Computed values

According to r2SCAN ΔSCF, an In atom (with a share of the trapped electrons; neighbours O at 2.05, 2.13 and 2.18 Å; nearest metal In at 2.80 Å; 4.16 Å from the defect) at an O vacancy holding one H (charge -1; as H on metal; the missing O was bonded to 2 In and 2 Ga; nearest metals Ga at 1.8 Å, Ga at 2.3 Å, In at 2.5 Å, Zn at 3.4 Å and In at 3.5 Å) in InGaZnO4 (amorphous, quench rate = 270 K/ps) (remark: not checked against measurements; a learned potential made the glass; the structure isn't a minimum in HSE06; it may ionize in a larger cell; metals trap two of the electrons, and in HSE06 such forms are almost never as stable as charge +1; includes a lasting rearrangement of the glass; without the cell's charged background, about 0.2 eV higher per unit of positive charge) has an In 3d core-level shift (CLS) from the mean In binding energy in the pristine film of -0.43 eV.